DFT results

Q: What does PBEsol give for Fr2NiF4 (space group I4/mmm)?
A: The volume is 25 Å³/atom.

Task: estimate the SevenNet-l3i5 (machine-learned potential) result for AuAg3 (space group Cmcm).
Answer: volume 18 Å³/atom

Q: What does r2SCAN+SOC give for Ca2RuCuZn6 (space group C2/m)?
A: The calculated Eg is 0.0 eV.

Task: estimate the LDA result for the (11-20) surface of GeC (germanium carbide) (space group P-6m2) (t_film = 8.0 Å).
Answer: calculated Eg 0.0 eV

Q: What does LDA give for the (11-20) surface of Rb4KH5 (space group R-3m) (8.3 Å film) (remark: doubtful: it includes the strain energy of another functional's geometry)?
A: The surface energy γ is 0.3 J m-2.

Q: What does HSE06 give for the (100) surface of Cs2HgSnTe4 (space group I-42m) (t_film = 4.5 Å)?
A: The conduction band minimum below the vacuum level is 3.2 eV.

Q: What does PBEsol give for ordered Mg2Si0.5Ge0.5O4 (space group F-43m)?
A: The ⟨ε∞⟩ is 3.211, the mean long-wavelength refractive index is 1.792 and the ne − no is 0.000.

Task: estimate the MACE-MPA-0 (machine-learned potential) result for a sodium-on-strontium substitution (Na_Sr) in SrCuZn3 (space group C2/c) (1-in-6 replacement).
Answer: ΔE_sub 1.2 eV

Task: estimate the MS-PBEl result for La2InGa (space group P4/mmm).
Answer: calculated Eg 0.0 eV

Q: What does PBEsol give for the (100) surface of Z-phase TaCrN (space group P4/nmm) (6.0 Å film)?
A: The surface energy γ is 3.5 J m-2.

Q: What does r2SCAN give for an iron-on-nickel substitution (Fe_Ni) in CaNi3Cu2 (space group P6/mmm) (1-in-18 replacement)?
A: The unit-cell parameter a is 4.926 Å, the lattice parameter c is 3.962 Å, the average bond length at the dopant site (8 nearest neighbors) is 2.444 Å and the ΔV/V (per-atom volumes) is 0.839 %.

Task: estimate the HSE06 result for Fe2Co3Ga (space group P-3m1).
Answer: calculated Eg 0.0 eV

Task: estimate the PBEsol result for Yb2Ni12P7 (space group P-6) (remark: doubtful: the average over energy may be far from the value at the Fermi level itself, and can even change the other way).
Answer: N(E) within ~0.4 eV of EF 1.153 states/eV per atom

Q: What does PBEsol give for a thin film exposing the (100) face of CaPdAuGa2 (film thickness ~8 Å, plane indexed on the ordered lattice, Ag replacing the outermost Au atoms)?
A: The average nearest-neighbor distance is 2.643 Å, the thickness between the outermost atoms is 6.679 Å and the nearest-neighbor distance between a substituted site and the rest of the film is 2.604 Å.

Q: What does r2SCAN give for the (010) surface of NbVO5 (space group P21/m) (t_film = 9.2 Å)?
A: The conduction band minimum below the vacuum level is 5.2 eV.

Q: What does PBEsol give for Au substituting for Ge in rutile GeO2 (space group P42/mnm) (1 in 8)?
A: The ΔE_sub is 6.5 eV.

Q: What does v2-sregTM give for the (110) surface of MgScCuZn (space group F-43m) (6.8 Å film)?
A: The work function φ is 3.9 eV.

Q: What does PBEsol+DMFT give for NiCu5 (space group P-3m1)?
A: The maximum PM-phase persistent d-shell moment is 0.185 Bohr magnetons, the largest instantaneous d-shell magnetic moment is 0.996 Bohr magnetons and the effective mass enhancement is 1.466.

Task: estimate the r2SCAN+D3(BJ)-ATM result for Sr substituting for Ac in RbNa2AcI6 (space group R3) (1 in 4).
Answer: total magnetization of the cell 0.994 Bohr magnetons and largest local magnetic moment (spin contribution) 0.178 Bohr magnetons

Task: estimate the PBEsol result for ordered Ta0.5Nb0.5VNi6 (space group Fmm2).
Answer: calculated Eg 0.0 eV

Q: What does PBEsol give for a zinc-on-aluminum substitution (Zn_Al) (site 4 of 6) in Ru2NiAgAl6 (space group C2) (1-in-18 replacement)?
A: The N(E) within ~0.4 eV of EF is 0.241 states/eV per atom.

Task: estimate the r2SCAN result for a neutral cobalt-on-aluminum antisite (Co_Al) (12-fold site) in HfCoAl5 (space group P4/mmm) (28-atom simulation cell).
Answer: N(E) within ~0.4 eV of EF 0.321 states/eV per atom

Q: What does HSE06 give for the (110) surface of TaNiAl2 (space group P4/mmm) (t_film = 8.0 Å)?
A: The N(E) within ~0.2 eV of EF is 0.382 states/eV per atom.

Q: What does PBEsol give for a thin film exposing the (100) face of Fe2RhAu (~8 Å slab cut parallel to the {110} planes of the tetragonal parent structure)?
A: The N(E) within ~0.2 eV of EF is 1.048 states/eV per atom, the spin polarization near EF is -54.98 % and the largest local magnetic moment (spin contribution) is 3.041 Bohr magnetons.

Q: What does OFR2 give for the (010) surface of Sc5SeS5 (space group P-1) (t_film = 10.9 Å)?
A: The N(E) within ~0.2 eV of EF is 0.430 states/eV per atom.

Q: What does PET-OMAD-S (machine-learned potential) give for Hg2MgZn3SSe5 (space group Cm)?
A: The transverse wave speed cT in a polycrystalline solid is 1.819 km/s and the elastic-constant Debye temperature TD is 209.7 K.

Q: What does LDA give for RbSrSb (space group P4/nmm)?
A: The calculated Eg is 1.0 eV.

Q: What does PET-OMat-S (machine-learned potential) give for Sc2SiSe (space group R-3m)?
A: The ΔEf is -1.2 eV per atom.

Q: What does TASK give for the (010) surface of BaScAuSe3 (space group P21/m) (10.2 Å film)?
A: The ionization energy is 5.0 eV.

Task: estimate the optPBE-vdW result for a (11-20) film of V2AlC (about 7 Å thick (on the ordered crystal's own axes)).
Answer: work function φ 3.9 eV

Q: What does r2SCAN give for Zr4NiCu (space group I422)?
A: The N(E) within ~0.4 eV of EF is 1.099 states/eV per atom.

Q: What does HSE06 give for an antimony-on-magnesium substitution (Sb_Mg) in MgLaCuP2 (space group P3m1) (1-in-6 replacement)?
A: The calculated maximum gap around the Fermi energy is 0.378 eV and the calculated energy gap between occupied and unoccupied states is 0.000 eV.